Computed values

| crystal | space group | case | functional | result |
|---|---|---|---|---|
| CaRuPtSi₂ | #119 | Ge dopant on a Si site (GeSi), 1-in-10 replacement | PBEsol | density of states within about 0.4 eV of the Fermi level 0.351 states/eV per atom |
| CoTeI | #59 | - | LDA | volume 25.1 Å³/atom |
| Ta₃MoS₆Se₂ | #44 | Nb dopant on a Ta site (NbTa) (next to 4 S and 2 Se), 1-in-6 replacement | r2SCAN+D3(BJ) | density of states within about 0.4 eV of the Fermi level 0.506 states/eV per atom |
| Y₂CoS₂Te₂O₁₄ | #2 | Hf dopant on an Y site (HfY), 1-in-4 replacement | PBEsol | substitution energy 1.52 eV |